First-principles data

When Hg4 Se2 Sn1 Te3 (R3m) is calculated with LDA, the electronic density of states near the Fermi level (within about 0.2 eV) is 0.292 states/eV per atom.